Relaxed structures from a DFT study of a free-standing (100) film of 6 cation layers cut from polar orthorhombic (Pca21) ZrO2; polar axis c, 1×2 cell, bare, doped with 2 In for Zr and 1 O vacancy per 51 Å² cell

They can include metastable forms, forms that only their symmetry keeps from distorting, and reference structures, such as a clean host or a free molecule. Many lattices were held, and may come from another functional. Learned potentials proposed many of the starting structures, and made any amorphous part.

A film (2 In, 47 O and 22 Zr atoms), relaxed in r2SCAN+rVV10:
71
Lattice="5.0622 0 0 0 10.1693 0 0 0 29.4" pbc="T T F"
O 2.486 2.478 7.01
O 2.495 7.57 7.009
O 0.001 0.073 7.167
O 0.006 5.163 7.157
Zr 1.29 3.764 7.941
Zr 1.293 8.848 7.944
Zr 3.75 1.273 8.087
Zr 3.757 6.359 8.083
O 4.867 2.792 8.816
O 4.876 7.874 8.826
O 2.439 5.042 9.023
O 2.433 10.127 9.035
O 2.427 2.509 9.619
O 2.435 7.594 9.617
O 4.845 0.316 9.886
O 4.853 5.394 9.872
Zr 3.741 3.774 10.552
Zr 3.744 8.856 10.559
Zr 1.315 1.242 10.815
Zr 1.318 6.327 10.806
O 0.269 2.928 11.465
O 0.27 8.009 11.475
O 2.669 5.052 11.79
O 2.668 10.135 11.808
O 2.673 2.512 12.218
O 2.681 7.599 12.213
O 0.274 0.405 12.578
O 0.278 5.488 12.558
Zr 1.328 3.768 13.2
Zr 1.341 8.855 13.207
Zr 3.715 1.225 13.486
Zr 3.738 6.321 13.478
O 4.768 2.951 14.102
O 4.785 8.049 14.125
O 2.393 5.049 14.472
O 2.373 10.132 14.508
O 2.399 7.598 14.848
O 2.365 2.501 14.856
O 4.76 0.428 15.235
O 4.796 5.484 15.199
Zr 3.737 3.761 15.844
Zr 3.749 8.865 15.873
Zr 1.35 6.297 16.109
Zr 1.301 1.237 16.159
O 0.292 2.952 16.763
O 0.294 7.999 16.767
O 2.703 5.053 17.1
O 2.626 10.14 17.163
O 2.683 2.505 17.534
O 2.741 7.608 17.506
O 0.292 5.431 17.812
O 0.133 0.308 17.883
Zr 1.351 3.79 18.509
Zr 1.377 8.886 18.485
Zr 3.804 6.315 18.739
Zr 3.613 1.18 18.87
O 4.925 2.739 19.457
O 0.059 7.773 19.496
O 2.458 5.122 19.667
O 2.068 0.111 19.792
O 2.467 2.643 20.219
O 2.636 7.631 20.26
O 4.921 5.331 20.468
O 4.399 0.359 20.743
In 0.939 1.563 21.061
In 4.164 8.607 21.235
Zr 3.723 3.918 21.271
Zr 1.412 6.328 21.299
O 4.984 2.845 22.291
O 2.559 5.133 22.347
O 0.422 7.649 22.391

A film (2 In, 47 O and 22 Zr atoms), relaxed in r2SCAN+rVV10:
71
Lattice="5.0622 0 0 0 10.1693 0 0 0 29.5" pbc="T T F"
O 2.512 2.496 7.012
O 2.507 7.576 7.018
O 0.023 0.089 7.164
O 0.022 5.173 7.174
Zr 1.313 3.776 7.949
Zr 1.309 8.861 7.947
Zr 3.773 1.286 8.089
Zr 3.771 6.371 8.096
O 4.893 2.802 8.828
O 4.887 7.891 8.825
O 2.453 5.054 9.042
O 2.454 10.139 9.032
O 2.452 2.521 9.619
O 2.448 7.605 9.627
O 4.866 0.324 9.881
O 4.864 5.414 9.893
Zr 3.761 3.784 10.563
Zr 3.762 8.868 10.562
Zr 1.334 1.254 10.81
Zr 1.339 6.336 10.822
O 0.294 2.943 11.473
O 0.29 8.021 11.473
O 2.691 5.061 11.813
O 2.684 10.146 11.799
O 2.7 2.524 12.213
O 2.697 7.606 12.226
O 0.293 0.415 12.565
O 0.3 5.505 12.586
Zr 1.36 3.778 13.208
Zr 1.35 8.864 13.206
Zr 3.742 1.238 13.48
Zr 3.75 6.328 13.498
O 4.801 2.966 14.114
O 4.784 8.065 14.114
O 2.405 5.058 14.507
O 2.396 10.145 14.484
O 2.406 2.516 14.843
O 2.392 7.605 14.864
O 4.788 0.433 15.22
O 4.801 5.514 15.245
Zr 3.768 3.771 15.86
Zr 3.746 8.873 15.858
Zr 1.333 1.258 16.133
Zr 1.369 6.299 16.151
O 0.336 2.987 16.767
O 0.285 8.008 16.769
O 2.665 10.151 17.115
O 2.738 5.072 17.152
O 2.739 2.531 17.518
O 2.713 7.606 17.538
O 0.235 0.338 17.825
O 0.34 5.501 17.918
Zr 1.321 8.851 18.464
Zr 1.443 3.83 18.562
Zr 3.727 1.196 18.77
Zr 3.769 6.31 18.829
O 0.018 2.692 19.452
O 4.866 7.985 19.541
O 2.311 -0.001 19.686
O 2.614 4.972 19.783
O 2.547 2.481 20.235
O 2.424 7.625 20.293
O 4.977 5.408 20.534
O 4.693 0.35 20.562
In 3.997 3.72 21.056
Zr 1.179 1.389 21.296
In 0.784 7.009 21.31
Zr 3.459 9.129 21.323
O 0.186 2.727 22.317
O 2.208 0.065 22.366
O 4.615 8.038 22.488

A film (2 In, 47 O and 22 Zr atoms), relaxed in r2SCAN+rVV10:
71
Lattice="5.0622 0 0 0 10.1693 0 0 0 29.5" pbc="T T F"
O 2.489 2.508 6.997
O 2.488 7.595 7.012
O 5.062 0.1 7.151
O 0 5.188 7.156
Zr 1.29 3.79 7.932
Zr 1.285 8.877 7.94
Zr 3.75 1.3 8.073
Zr 3.753 6.385 8.083
O 4.872 2.814 8.812
O 4.869 7.902 8.826
O 2.435 5.068 9.017
O 2.433 10.155 9.019
O 2.43 2.537 9.603
O 2.427 7.623 9.624
O 4.847 0.336 9.867
O 4.847 5.424 9.875
Zr 3.736 3.803 10.546
Zr 3.736 8.89 10.555
Zr 1.309 1.277 10.796
Zr 1.308 6.36 10.811
O 0.269 2.96 11.46
O 0.251 8.034 11.481
O 2.655 0 11.786
O 2.658 5.083 11.783
O 2.678 2.548 12.196
O 2.663 7.631 12.23
O 0.261 0.432 12.551
O 0.266 5.521 12.572
Zr 1.34 3.806 13.192
Zr 1.317 8.89 13.203
Zr 3.72 1.267 13.467
Zr 3.736 6.365 13.491
O 4.781 2.987 14.101
O 4.765 8.088 14.134
O 2.366 0.011 14.469
O 2.393 5.094 14.468
O 2.373 2.551 14.822
O 2.356 7.644 14.878
O 4.762 0.452 15.213
O 4.79 5.541 15.244
Zr 3.736 3.81 15.828
Zr 3.697 8.914 15.872
Zr 1.314 1.274 16.114
Zr 1.338 6.352 16.164
O 0.311 3.025 16.765
O 0.19 8.02 16.842
O 2.617 0.005 17.099
O 2.696 5.098 17.089
O 2.73 2.558 17.478
O 2.622 7.64 17.566
O 0.208 0.433 17.83
O 0.326 5.545 17.967
Zr 1.418 3.825 18.48
Zr 1.245 8.913 18.528
Zr 3.749 1.325 18.802
Zr 3.813 6.462 18.823
O 4.978 2.929 19.499
O 4.718 8.16 19.547
O 2.264 0.142 19.637
O 2.561 5.069 19.67
O 2.523 2.603 20.263
O 2.269 7.652 20.305
O 4.71 0.483 20.565
O 4.772 5.657 20.722
In 3.402 9.179 21.105
Zr 1.21 1.426 21.34
Zr 3.881 3.883 21.27
In 1.579 6.035 21.349
O 0.116 2.81 22.279
O 2.197 0.09 22.381
O 2.641 4.809 22.503

A film (2 In, 47 O and 22 Zr atoms), relaxed in r2SCAN+rVV10:
71
Lattice="5.0622 0 0 0 10.1693 0 0 0 29.5" pbc="T T F"
O 0.699 5.262 7.016
O 3.096 2.636 7.082
O 0.574 0.096 7.166
O 3.058 7.766 7.292
Zr 4.391 1.397 8.037
Zr 1.894 3.947 8.015
Zr 4.496 6.467 7.984
Zr 1.812 9.032 8.228
O 3.27 5.182 8.807
O 3.102 0.204 9.015
O 0.507 2.767 8.957
O 0.361 7.857 9.156
O 2.993 2.802 9.734
O 0.656 5.309 9.665
O 0.528 0.245 9.776
O 2.784 7.996 10.01
Zr 4.316 4.133 10.574
Zr 1.716 1.614 10.737
Zr 4.242 9.254 10.73
Zr 1.552 6.701 10.914
O 3.033 5.394 11.506
O 2.881 0.229 11.696
O 0.282 2.725 11.684
O 0.043 7.769 11.907
O 0.402 5.232 12.288
O 2.736 2.672 12.395
O 0.241 0.109 12.454
O 2.456 7.588 12.737
Zr 3.985 6.298 13.288
Zr 3.851 1.241 13.383
Zr 1.349 3.772 13.406
Zr 1.163 8.847 13.658
O 2.765 5.014 14.21
O 2.551 0.034 14.396
O 5.053 2.616 14.383
O 4.755 7.716 14.623
O 0.136 5.157 14.943
O 2.498 2.599 15.005
O 5.025 0.087 15.071
O 2.11 7.884 15.443
Zr 3.766 3.984 15.895
Zr 1.182 1.462 16.032
Zr 3.643 9.114 16.079
Zr 0.915 6.544 16.314
O 2.415 5.208 16.856
O 2.26 0.072 17.044
O 4.838 2.56 16.987
O 4.395 7.565 17.288
O 4.851 5.022 17.594
O 2.234 2.529 17.7
O 4.64 10.049 17.82
O 1.678 7.294 18.218
Zr 3.366 6.105 18.612
Zr 0.788 3.562 18.688
Zr 3.196 1.026 18.757
Zr 0.373 8.612 19.093
O 4.557 2.36 19.628
O 2.16 4.849 19.623
O 1.789 10.019 19.669
O 3.855 7.562 19.945
O 4.673 4.916 20.249
O 2.033 2.362 20.362
O 4.349 10.083 20.494
O 1.135 7.792 21.066
Zr 3.435 3.586 21.246
In 1.126 5.819 21.308
In 2.828 8.933 21.311
Zr 0.68 1.165 21.353
O 4.674 2.525 22.33
O 2.419 4.789 22.425
O 1.874 0.144 22.484

A film (2 In, 47 O and 22 Zr atoms), relaxed in r2SCAN+rVV10:
71
Lattice="5.0622 0 0 0 10.1693 0 0 0 29.4" pbc="T T F"
O 2.531 2.449 7.007
O 2.516 7.518 7.016
O 0.043 0.046 7.164
O 0.036 5.126 7.19
Zr 1.331 3.72 7.95
Zr 1.321 8.807 7.943
Zr 3.789 1.237 8.088
Zr 3.78 6.322 8.103
O 4.903 2.761 8.832
O 4.883 7.857 8.818
O 2.468 10.087 9.022
O 2.461 5.002 9.05
O 2.46 2.472 9.609
O 2.445 7.557 9.624
O 4.87 0.289 9.885
O 4.861 5.39 9.922
Zr 3.763 3.74 10.561
Zr 3.761 8.826 10.554
Zr 1.336 1.221 10.81
Zr 1.346 6.299 10.839
O 0.317 2.93 11.472
O 0.304 7.999 11.466
O 2.7 5.02 11.828
O 2.687 10.107 11.792
O 2.724 2.49 12.194
O 2.712 7.564 12.221
O 0.303 0.398 12.568
O 0.321 5.504 12.642
Zr 1.387 3.749 13.207
Zr 1.348 8.827 13.195
Zr 3.749 1.209 13.477
Zr 3.751 6.312 13.528
O 4.8 2.973 14.106
O 4.755 8.072 14.107
O 2.416 5.029 14.536
O 2.391 10.119 14.469
O 2.391 2.487 14.803
O 2.348 7.576 14.833
O 4.775 0.461 15.234
O 4.786 5.54 15.37
Zr 3.769 3.714 15.84
Zr 3.698 8.888 15.841
Zr 1.34 1.267 16.151
Zr 1.387 6.318 16.195
O 0.359 3.035 16.793
O 0.209 7.987 16.794
O 2.649 0 17.11
O 2.811 5.038 17.173
O 2.629 7.707 17.392
O 2.816 2.504 17.461
O 0.245 0.412 17.84
O 0.729 5.76 18.344
In 1.497 3.806 18.534
In 3.791 6.414 18.464
Zr 1.278 8.885 18.501
Zr 3.777 1.275 18.803
O 4.674 8.069 19.467
O 0.078 2.749 19.638
O 2.348 0.114 19.657
O 2.089 7.797 20.224
O 2.656 2.666 20.31
O 3.777 5.527 20.33
O 4.786 0.288 20.527
Zr 0.527 6.638 20.88
Zr 4.28 3.727 21.212
Zr 3.478 9.034 21.191
Zr 1.292 1.326 21.277
O 0.931 4.821 21.481
O 4.634 7.738 22.174
O 2.338 0.035 22.319
O 0.052 2.384 22.393

A film (2 In, 47 O and 22 Zr atoms), relaxed in r2SCAN+rVV10:
71
Lattice="5.0622 0 0 0 10.1693 0 0 0 29.3" pbc="T T F"
O 2.52 2.4 7.006
O 2.508 7.465 7.011
O 0.027 5.076 7.191
O 0.034 10.167 7.162
Zr 1.314 8.756 7.939
Zr 1.321 3.67 7.951
Zr 3.78 1.187 8.087
Zr 3.77 6.272 8.103
O 4.891 2.713 8.829
O 4.875 7.808 8.81
O 2.456 10.038 9.021
O 2.448 4.953 9.058
O 2.448 2.423 9.608
O 2.44 7.506 9.617
O 4.858 0.24 9.882
O 4.85 5.341 9.924
Zr 3.751 3.688 10.563
Zr 3.761 8.769 10.55
Zr 1.33 1.164 10.807
Zr 1.347 6.242 10.836
O 0.299 2.872 11.471
O 0.314 7.952 11.451
O 2.697 4.964 11.843
O 2.684 10.052 11.788
O 2.697 2.434 12.19
O 2.722 7.508 12.208
O 0.298 0.345 12.566
O 0.322 5.454 12.63
Zr 1.357 3.691 13.208
Zr 1.359 8.769 13.184
Zr 3.741 1.161 13.466
Zr 3.748 6.245 13.528
O 4.756 2.934 14.091
O 4.77 8.004 14.089
O 2.383 10.068 14.465
O 2.389 4.977 14.562
O 2.351 2.437 14.799
O 2.371 7.528 14.817
O 4.761 0.392 15.218
O 4.782 5.481 15.341
Zr 3.71 3.681 15.85
Zr 3.729 8.805 15.817
Zr 1.335 1.166 16.121
Zr 1.404 6.241 16.189
O 0.252 2.882 16.757
O 0.294 7.991 16.759
O 2.664 10.089 17.09
O 2.854 4.975 17.273
O 2.694 2.425 17.439
O 2.723 7.616 17.404
O 0.248 0.336 17.868
O 0.66 5.668 18.1
In 1.289 3.708 18.45
Zr 1.347 8.805 18.458
In 3.85 6.395 18.618
Zr 3.729 1.216 18.729
O 4.866 2.776 19.6
O 4.909 7.982 19.602
O 2.345 0.012 19.658
O 2.397 2.616 20.209
O 2.363 7.592 20.17
O 4.501 5.385 20.405
O 4.711 0.301 20.562
Zr 0.879 6.588 21.147
Zr 3.731 3.761 21.223
Zr 3.542 8.991 21.224
Zr 1.126 1.363 21.288
O 2.095 5.057 21.665
O 2.275 0.045 22.249
O 4.969 2.643 22.294
O 4.802 7.783 22.255

A film (2 In, 47 O and 22 Zr atoms), relaxed in r2SCAN+rVV10:
71
Lattice="5.0622 0 0 0 10.1693 0 0 0 29.4" pbc="T T F"
O 2.521 2.423 7.041
O 2.543 7.533 7.005
O 0.045 5.107 7.14
O 0.038 0.021 7.192
Zr 1.319 3.721 7.953
Zr 1.34 8.798 7.957
Zr 3.792 1.224 8.113
Zr 3.801 6.308 8.07
O 4.906 2.743 8.84
O 4.932 7.807 8.844
O 2.485 4.998 9.004
O 2.476 10.078 9.055
O 2.479 7.548 9.604
O 2.466 2.464 9.661
O 4.905 5.321 9.842
O 4.892 0.266 9.917
Zr 3.788 3.73 10.569
Zr 3.77 8.814 10.569
Zr 1.337 6.294 10.782
Zr 1.357 1.196 10.853
O 0.287 2.855 11.507
O 0.297 7.963 11.496
O 2.685 5.018 11.757
O 2.702 10.09 11.83
O 2.712 7.57 12.182
O 2.712 2.468 12.281
O 0.28 5.406 12.507
O 0.313 0.369 12.636
Zr 1.346 3.726 13.219
Zr 1.392 8.819 13.217
Zr 3.748 6.262 13.419
Zr 3.789 1.222 13.568
O 4.839 7.966 14.133
O 4.832 2.91 14.201
O 2.414 5.02 14.413
O 2.453 10.096 14.549
O 2.397 7.551 14.777
O 2.413 2.488 14.939
O 4.787 5.459 15.132
O 4.87 0.335 15.334
Zr 3.788 8.742 15.83
Zr 3.735 3.844 15.923
Zr 1.296 6.325 16.086
Zr 1.42 1.183 16.204
O 0.331 8.019 16.841
O 0.02 2.629 16.935
O 2.417 4.946 17.001
O 2.909 10.13 17.203
O 2.799 7.519 17.394
O 2.518 2.568 17.555
O 0.033 5.278 17.663
O 0.685 0.5 18.225
Zr 3.928 1.374 18.423
In 1.573 8.805 18.52
Zr 1.258 3.918 18.577
In 3.892 6.479 18.824
O 4.685 2.934 19.536
O 2.376 5.284 19.637
O 0.125 7.928 19.723
O 3.853 0.533 20.257
O 2.067 2.795 20.372
O 2.63 7.944 20.371
O 4.928 5.328 20.487
Zr 0.502 1.691 21.082
Zr 3.472 4.085 21.212
Zr 1.316 6.511 21.259
Zr 4.3 8.886 21.279
O 0.846 10.053 21.736
O 4.556 2.79 22.297
O 2.408 5.285 22.339
O 0.014 7.48 22.395

A film (2 In, 47 O and 22 Zr atoms), relaxed in r2SCAN+rVV10:
71
Lattice="5.0622 0 0 0 10.1693 0 0 0 29.4" pbc="T T F"
O 2.465 2.509 6.986
O 2.46 7.594 7.003
O 5.036 0.096 7.127
O 5.034 5.183 7.147
Zr 1.264 3.788 7.923
Zr 1.256 8.878 7.928
Zr 3.729 1.298 8.055
Zr 3.725 6.383 8.073
O 4.85 2.806 8.809
O 4.846 7.893 8.818
O 2.41 5.065 9.005
O 2.415 10.153 8.996
O 2.404 2.536 9.592
O 2.401 7.62 9.617
O 4.834 0.319 9.836
O 4.823 5.416 9.868
Zr 3.704 3.801 10.538
Zr 3.713 8.889 10.542
Zr 1.278 1.274 10.777
Zr 1.274 6.364 10.803
O 0.229 2.947 11.46
O 0.221 8.026 11.479
O 2.625 0.001 11.756
O 2.62 5.085 11.77
O 2.65 2.55 12.188
O 2.643 7.634 12.221
O 0.224 0.415 12.516
O 0.223 5.511 12.576
Zr 1.309 3.803 13.178
Zr 1.298 8.895 13.195
Zr 3.706 1.267 13.45
Zr 3.69 6.361 13.487
O 4.772 2.979 14.125
O 4.765 8.054 14.15
O 2.361 0.015 14.428
O 2.339 5.098 14.453
O 2.352 2.561 14.818
O 2.326 7.648 14.847
O 4.769 0.441 15.16
O 4.706 5.556 15.298
Zr 3.674 3.804 15.837
Zr 3.693 8.899 15.844
Zr 1.257 1.333 16.101
Zr 1.286 6.375 16.151
O 0.22 3.068 16.824
O 0.157 8.016 16.894
O 2.657 0.086 17.023
O 2.581 5.038 17.071
O 2.655 7.661 17.451
O 2.615 2.557 17.582
O 0.224 0.467 17.74
O 0.432 5.646 18.085
In 1.336 8.996 18.411
In 3.633 6.25 18.584
Zr 3.692 1.207 18.669
Zr 1.26 3.839 18.652
O 5.011 2.52 19.505
O 2.705 9.907 19.72
O 2.775 4.759 19.764
O 2.795 7.306 20.316
O 0.166 9.764 20.277
O 2.575 2.235 20.393
O 0.335 4.742 20.598
Zr 1.426 0.865 21.297
Zr 3.99 3.465 21.272
Zr 3.861 8.707 21.292
Zr 1.671 5.925 21.383
O 0.243 7.371 21.861
O 0.065 2.042 22.171
O 2.844 4.718 22.414
O 2.644 9.864 22.371

A film (2 In, 47 O and 22 Zr atoms), relaxed in r2SCAN+rVV10:
71
Lattice="5.0622 0 0 0 10.1693 0 0 0 29.3" pbc="T T F"
O 2.477 2.386 7.009
O 2.441 7.441 7.02
O 5.026 5.051 7.206
O 5.045 10.148 7.154
Zr 1.25 8.737 7.945
Zr 1.271 3.651 7.955
Zr 3.734 1.169 8.085
Zr 3.703 6.251 8.112
O 4.805 7.789 8.818
O 4.855 2.686 8.85
O 2.415 10.016 9.003
O 2.391 4.929 9.066
O 2.411 2.404 9.611
O 2.362 7.485 9.628
O 4.823 0.203 9.87
O 4.785 5.333 9.941
Zr 3.695 8.752 10.546
Zr 3.699 3.677 10.576
Zr 1.271 1.158 10.794
Zr 1.263 6.242 10.865
O 0.252 2.858 11.479
O 0.233 7.935 11.484
O 2.627 10.052 11.759
O 2.619 4.962 11.855
O 2.684 2.428 12.195
O 2.656 7.523 12.21
O 0.252 0.34 12.556
O 0.215 5.414 12.673
Zr 1.333 3.665 13.214
Zr 1.319 8.803 13.184
Zr 3.722 1.173 13.484
Zr 3.635 6.232 13.537
O 4.825 2.839 14.162
O 4.786 7.943 14.16
O 2.416 10.078 14.439
O 2.187 4.987 14.579
O 2.361 2.424 14.813
O 2.331 7.622 14.77
O 4.829 0.313 15.229
O 4.374 5.642 15.45
In 3.763 3.695 15.824
Zr 3.714 8.798 15.813
In 1.171 6.403 15.943
Zr 1.301 1.246 16.126
O 0.193 2.8 17.012
O 0.152 8.004 17.023
O 2.71 0.002 17.054
O 2.669 2.655 17.534
O 2.715 7.543 17.459
O 0.609 5.463 17.751
O 0.335 0.343 17.917
Zr 1.544 8.941 18.512
Zr 1.368 3.827 18.626
Zr 4.162 6.601 18.592
Zr 3.902 1.39 18.685
O 3.017 5.014 19.096
O 2.604 0.131 19.638
O 5.041 2.793 19.661
O 0.142 7.96 19.677
O 2.653 7.763 20.213
O 2.502 2.759 20.327
O 0.215 5.381 20.331
O 4.969 0.389 20.572
Zr 3.857 4.109 21.109
Zr 1.231 6.777 21.31
Zr 3.732 9.206 21.302
Zr 1.221 1.597 21.399
O 2.615 5.431 21.971
O 2.445 0.222 22.283
O 5.057 2.933 22.258
O 5.017 7.955 22.291

A film (2 In, 47 O and 22 Zr atoms), relaxed in r2SCAN+rVV10:
71
Lattice="5.0622 0 0 0 10.1693 0 0 0 29.3" pbc="T T F"
O 2.475 2.439 7.008
O 2.413 7.459 7.058
O 5.003 10.117 7.055
O 4.98 5.009 7.194
Zr 3.735 1.172 8.016
Zr 1.249 3.674 7.983
Zr 1.191 8.774 7.952
Zr 3.683 6.253 8.106
O 4.93 2.573 8.918
O 4.851 7.696 8.879
O 2.422 10.053 8.905
O 2.397 4.949 9.065
O 2.44 2.429 9.604
O 4.892 0.056 9.705
O 2.38 7.506 9.677
O 4.843 5.22 9.895
Zr 3.679 3.695 10.61
Zr 3.706 8.77 10.576
Zr 1.21 1.165 10.671
Zr 1.219 6.27 10.851
O 0.107 2.694 11.586
O 0.12 7.814 11.591
O 2.521 10.067 11.611
O 2.547 4.979 11.843
O 2.593 2.446 12.165
O 0.109 0.169 12.331
O 2.582 7.547 12.275
O 0.079 5.269 12.601
Zr 1.288 3.658 13.226
Zr 1.276 8.883 13.22
Zr 3.793 1.252 13.346
Zr 3.597 6.224 13.51
O 4.854 2.774 14.242
O 2.645 10.033 14.217
O 4.991 7.662 14.304
O 2.076 5.087 14.564
O 2.37 2.437 14.758
O 2.432 7.656 14.827
O 0.016 0.099 14.952
O 4.406 5.492 15.384
Zr 1.046 6.521 15.849
Zr 3.738 8.954 15.769
In 3.696 3.625 15.869
In 1.224 1.348 16.124
O 2.679 0.02 16.976
O 0.068 7.962 16.987
O 0.068 2.807 17.135
O 2.61 7.498 17.427
O 2.59 2.728 17.585
O 0.563 5.51 17.665
O 0.198 0.269 17.852
Zr 1.515 8.982 18.457
Zr 4.095 6.633 18.582
Zr 3.884 1.44 18.663
Zr 1.286 3.892 18.655
O 2.956 5.062 19.114
O 2.56 0.158 19.579
O 0.121 7.986 19.628
O 4.985 2.829 19.71
O 2.631 7.795 20.171
O 0.174 5.41 20.295
O 2.43 2.822 20.369
O 4.926 0.434 20.541
Zr 3.797 4.158 21.125
Zr 1.187 6.829 21.265
Zr 3.679 9.258 21.26
Zr 1.142 1.661 21.411
O 2.565 5.498 21.968
O 2.391 0.263 22.244
O 4.974 8.003 22.243
O 4.984 2.985 22.292

A film (2 In, 47 O and 22 Zr atoms), relaxed in r2SCAN+rVV10:
71
Lattice="5.0622 0 0 0 10.1693 0 0 0 29.3" pbc="T T F"
O 2.482 2.41 7.006
O 2.462 7.468 7.031
O 5.049 10.153 7.139
O 5.036 5.07 7.198
Zr 1.262 8.763 7.949
Zr 1.278 3.674 7.957
Zr 3.745 1.187 8.069
Zr 3.721 6.271 8.115
O 4.866 2.694 8.848
O 4.846 7.785 8.846
O 2.433 10.041 8.991
O 2.408 4.953 9.063
O 2.417 2.427 9.606
O 2.398 7.51 9.645
O 4.851 0.201 9.836
O 4.815 5.323 9.923
Zr 3.701 3.697 10.578
Zr 3.733 8.774 10.557
Zr 1.275 1.174 10.782
Zr 1.269 6.263 10.855
O 0.22 2.829 11.493
O 0.257 7.937 11.517
O 2.628 10.075 11.736
O 2.622 4.987 11.859
O 2.645 2.455 12.181
O 2.711 7.551 12.226
O 0.216 0.284 12.519
O 0.202 5.412 12.62
Zr 1.321 3.703 13.217
Zr 1.381 8.828 13.187
Zr 3.74 1.223 13.444
Zr 3.646 6.226 13.548
O 4.77 2.919 14.099
O 5.047 7.74 14.297
O 2.394 0.001 14.404
O 2.129 5.097 14.585
O 2.324 2.503 14.816
O 2.472 7.653 14.777
O 4.86 0.444 15.168
O 4.457 5.533 15.406
In 3.801 8.916 15.798
In 3.787 3.634 15.861
Zr 1.117 6.543 15.87
Zr 1.359 1.22 16.135
O 0.246 2.781 16.993
O 0.103 7.929 17.057
O 2.714 10.123 17.116
O 2.698 2.597 17.541
O 2.596 7.355 17.475
O 0.606 5.432 17.653
O 0.332 0.275 17.892
Zr 1.537 8.864 18.509
Zr 1.344 3.791 18.596
Zr 4.135 6.528 18.575
Zr 3.878 1.283 18.696
O 3.024 4.924 19.072
O 5.056 2.699 19.627
O 2.565 0.053 19.678
O 0.152 7.857 19.675
O 2.671 7.676 20.204
O 2.52 2.665 20.308
O 0.249 5.266 20.269
O 4.955 0.29 20.558
Zr 3.885 3.995 21.08
Zr 1.247 6.667 21.279
Zr 3.746 9.098 21.315
Zr 1.254 1.477 21.363
O 2.646 5.334 21.934
O 0.028 2.825 22.222
O 2.457 0.115 22.294
O 5.041 7.838 22.28

A film (2 In, 47 O and 22 Zr atoms), relaxed in r2SCAN+rVV10:
71
Lattice="5.0622 0 0 0 10.1693 0 0 0 29.3" pbc="T T F"
O 2.953 2.481 6.994
O 2.928 7.546 7.015
O 0.287 10.074 7.104
O 0.258 4.982 7.218
Zr 1.706 3.712 7.936
Zr 1.68 8.813 7.916
Zr 4.149 1.202 8.046
Zr 4.108 6.296 8.123
O 0.447 2.479 8.808
O 0.435 7.577 8.829
O 2.678 0.071 8.974
O 2.617 5.158 9.052
O 2.888 2.621 9.638
O 2.892 7.708 9.625
O 0.065 0.143 9.802
O 5.024 5.306 9.973
Zr 1.472 1.444 10.548
Zr 1.474 6.573 10.569
Zr 3.863 9.096 10.791
Zr 3.797 4.009 10.881
O 0.191 2.685 11.531
O 0.177 7.779 11.545
O 2.397 0.012 11.729
O 2.26 5.092 11.812
O 2.652 2.538 12.237
O 2.6 7.642 12.246
O 4.888 10.164 12.462
O 4.646 4.891 12.74
Zr 1.187 3.633 13.233
Zr 1.156 8.791 13.23
Zr 3.616 1.175 13.477
Zr 3.39 6.232 13.569
O 4.723 7.739 14.233
O 4.918 2.569 14.355
O 2.281 10.136 14.39
O 1.832 5.11 14.469
O 2.356 2.49 14.847
O 2.201 7.674 14.836
O 4.784 0.142 15.152
O 4.061 5.604 15.537
In 3.709 3.651 15.904
In 0.913 6.427 15.89
Zr 3.577 8.803 15.867
Zr 1.139 1.276 16.047
O 2.563 0.048 16.999
O 0.111 2.775 17.076
O 0.012 7.983 17.051
O 2.598 7.615 17.535
O 2.582 2.7 17.577
O 0.491 5.462 17.735
O 0.183 0.334 17.845
Zr 1.418 8.993 18.527
Zr 4.052 6.626 18.608
Zr 3.821 1.427 18.69
Zr 1.278 3.868 18.666
O 2.91 5.05 19.151
O 2.523 0.157 19.619
O 4.954 2.811 19.693
O 0.047 7.968 19.692
O 0.134 5.39 20.345
O 2.557 7.794 20.261
O 2.411 2.787 20.365
O 4.91 0.39 20.538
Zr 3.767 4.132 21.144
Zr 1.145 6.794 21.332
Zr 3.657 9.226 21.304
Zr 1.126 1.619 21.411
O 2.528 5.451 22.009
O 2.372 0.252 22.277
O 4.961 2.94 22.286
O 4.936 7.984 22.306
